With VASP (PBE), we obtain for CoSi2 on Si, type A, Ir first, doped to 3 × 10²⁰ cm⁻³ an EF depth into the slab bands of 0.00 eV, a log₁₀ ρc,n of -9.36 Ω cm² and a log10 of the p-type specific contact resistivity of -8.49 Ω cm².